DFT results

scalar-relativistic r2SCAN run on an isolated pair of neutral Ca and Os atoms, lowest electronic state found, the interaction energy over the bare nuclei's repulsion (remark: not checked against measurements) finished: Coulomb screening function at an internuclear distance of 0.7 Å = 0.0206, Coulomb screening function at an internuclear distance of 0.8 Å = 0.0137, Coulomb screening function at an internuclear distance of 0.9 Å = 0.00918
scalar-relativistic r2SCAN run on free pair of neutral arsenic and tantalum atoms, Φ = V/V_C, with V_C the bare-nucleus Coulomb repulsion, lowest electronic state found (remark: not checked against measurements; lacks spin-orbit coupling, which matters here) finished: Coulomb screening function at an internuclear distance of 1.6 Å = 0.000461, Coulomb screening function at an internuclear distance of 1.8 Å = 3.87e-05, Coulomb screening function at an internuclear distance of 2 Å = -0.000167, Coulomb screening function at an internuclear distance of 2.2 Å = -0.000246
scalar-relativistic r2SCAN run on free pair of neutral silicon and iodine atoms, Φ = V/V_C, with V_C the bare-nucleus Coulomb repulsion, lowest electronic state found (remark: not checked against measurements) finished: Coulomb screening function at an internuclear distance of 2 Å = -0.000239, Coulomb screening function at an internuclear distance of 2.2 Å = -0.000595
scalar-relativistic r2SCAN run on an isolated pair of neutral Au and Hg atoms, lowest electronic state found, the interaction energy over the bare nuclei's repulsion (remark: not checked against measurements) finished: Coulomb screening function at an internuclear distance of 1.6 Å = 0.000504, Coulomb screening function at an internuclear distance of 1.8 Å = 0.000218, Coulomb screening function at an internuclear distance of 2 Å = 7.71e-05, Coulomb screening function at an internuclear distance of 2.2 Å = 1.22e-05, Coulomb screening function at an internuclear distance of 2.4 Å = -1.43e-05, Coulomb screening function at an internuclear distance of 2.6 Å = -2.23e-05
scalar-relativistic r2SCAN run on free pair of neutral ruthenium and rhenium atoms, Φ = V/V_C, with V_C the bare-nucleus Coulomb repulsion, lowest electronic state found (remark: not checked against measurements) finished: Coulomb screening function at an internuclear distance of 0.8 Å = 0.0110, Coulomb screening function at an internuclear distance of 0.9 Å = 0.00724, Coulomb screening function at an internuclear distance of 1 Å = 0.00477
scalar-relativistic r2SCAN run on free pair of neutral yttrium and rhenium atoms, Φ = V/V_C, with V_C the bare-nucleus Coulomb repulsion, lowest electronic state found (remark: not checked against measurements; lacks spin-orbit coupling, which matters here) finished: Coulomb screening function at an internuclear distance of 1.8 Å = 4.29e-05, Coulomb screening function at an internuclear distance of 2 Å = -7.51e-05, Coulomb screening function at an internuclear distance of 2.2 Å = -0.000133
scalar-relativistic r2SCAN run on free pair of neutral silicon and copper atoms, Φ = V/V_C, with V_C the bare-nucleus Coulomb repulsion, lowest electronic state found (remark: not checked against measurements) finished: Coulomb screening function at an internuclear distance of 1.1 Å = 0.00618, Coulomb screening function at an internuclear distance of 1.2 Å = 0.00417, Coulomb screening function at an internuclear distance of 1.3 Å = 0.00274, Coulomb screening function at an internuclear distance of 1.4 Å = 0.00170, Coulomb screening function at an internuclear distance of 1.5 Å = 0.000927, Coulomb screening function at an internuclear distance of 1.6 Å = 0.000312
scalar-relativistic r2SCAN run on an isolated pair of neutral Cd and W atoms, lowest electronic state found, the interaction energy over the bare nuclei's repulsion (remark: not checked against measurements) finished: Coulomb screening function at an internuclear distance of 0.9 Å = 0.00745, Coulomb screening function at an internuclear distance of 1 Å = 0.00514
scalar-relativistic r2SCAN run on free pair of neutral lithium and chromium atoms, Φ = V/V_C, with V_C the bare-nucleus Coulomb repulsion, lowest electronic state found (remark: not checked against measurements) finished: Coulomb screening function at an internuclear distance of 0.3 Å = 0.203, Coulomb screening function at an internuclear distance of 0.35 Å = 0.162, Coulomb screening function at an internuclear distance of 0.4 Å = 0.130, Coulomb screening function at an internuclear distance of 0.45 Å = 0.107, Coulomb screening function at an internuclear distance of 0.5 Å = 0.0892, Coulomb screening function at an internuclear distance of 0.6 Å = 0.0641
scalar-relativistic r2SCAN run on free pair of neutral strontium and tellurium atoms, Φ = V/V_C, with V_C the bare-nucleus Coulomb repulsion, lowest electronic state found (remark: not checked against measurements) finished: Coulomb screening function at an internuclear distance of 2.2 Å = 2.16e-05, Coulomb screening function at an internuclear distance of 2.4 Å = -0.000163, Coulomb screening function at an internuclear distance of 2.6 Å = -0.000262
scalar-relativistic r2SCAN run on an isolated pair of neutral He and Co atoms, lowest electronic state found, the interaction energy over the bare nuclei's repulsion (remark: not checked against measurements; r2SCAN's free Co atom has a configuration that isn't the lowest in CCSD(T)) finished: Coulomb screening function at an internuclear distance of 2.8 Å = 0.000148
scalar-relativistic r2SCAN run on free pair of neutral manganese and selenium atoms, Φ = V/V_C, with V_C the bare-nucleus Coulomb repulsion, lowest electronic state found (remark: not checked against measurements) finished: Coulomb screening function at an internuclear distance of 1.2 Å = 0.00413, Coulomb screening function at an internuclear distance of 1.3 Å = 0.00275, Coulomb screening function at an internuclear distance of 1.4 Å = 0.00175, Coulomb screening function at an internuclear distance of 1.5 Å = 0.00102, Coulomb screening function at an internuclear distance of 1.6 Å = 0.000482, Coulomb screening function at an internuclear distance of 1.8 Å = -0.000180
scalar-relativistic r2SCAN run on free pair of neutral tantalum and bismuth atoms, Φ = V/V_C, with V_C the bare-nucleus Coulomb repulsion, lowest electronic state found (remark: not checked against measurements; lacks spin-orbit coupling, which matters here) finished: Coulomb screening function at an internuclear distance of 2 Å = 6.39e-05, Coulomb screening function at an internuclear distance of 2.2 Å = -2.61e-05, Coulomb screening function at an internuclear distance of 2.4 Å = -6.59e-05
scalar-relativistic r2SCAN run on free pair of neutral molybdenum and iridium atoms, Φ = V/V_C, with V_C the bare-nucleus Coulomb repulsion, lowest electronic state found (remark: not checked against measurements; lacks spin-orbit coupling, which matters here) finished: Coulomb screening function at an internuclear distance of 1.8 Å = -5.05e-05, Coulomb screening function at an internuclear distance of 2 Å = -0.000142
scalar-relativistic r2SCAN run on free pair of neutral germanium and palladium atoms, Φ = V/V_C, with V_C the bare-nucleus Coulomb repulsion, lowest electronic state found (remark: not checked against measurements) finished: Coulomb screening function at an internuclear distance of 0.7 Å = 0.0222, Coulomb screening function at an internuclear distance of 0.8 Å = 0.0155, Coulomb screening function at an internuclear distance of 0.9 Å = 0.0110, Coulomb screening function at an internuclear distance of 1 Å = 0.00766, Coulomb screening function at an internuclear distance of 1.1 Å = 0.00521, Coulomb screening function at an internuclear distance of 1.2 Å = 0.00345
scalar-relativistic r2SCAN run on free pair of neutral niobium and molybdenum atoms, Φ = V/V_C, with V_C the bare-nucleus Coulomb repulsion, lowest electronic state found (remark: not checked against measurements) finished: Coulomb screening function at an internuclear distance of 0.7 Å = 0.0238, Coulomb screening function at an internuclear distance of 0.8 Å = 0.0164, Coulomb screening function at an internuclear distance of 0.9 Å = 0.0110, Coulomb screening function at an internuclear distance of 1 Å = 0.00724, Coulomb screening function at an internuclear distance of 1.1 Å = 0.00470, Coulomb screening function at an internuclear distance of 1.2 Å = 0.00299